Computed values

a-InGaZnO₄ obtained at a quenching rate of 270 K ps⁻¹, O atom (bonded to 1 In, 1 Ga and 1 Zn; 2.71 Å from the defect) at an O vacancy holding one H (charge +1; as H on metal; the missing O was bonded to 2 In and 1 Ga; nearest metals Ga at 1.9 Å, In at 2.1 Å, In at 2.5 Å, Ga at 3.5 Å and In at 3.5 Å) by HSE06 on r2SCAN geometries (remark: such values missed their lab check; a learned potential made the glass) → ¹⁷O quadrupolar coupling constant C_Q 5.92 MHz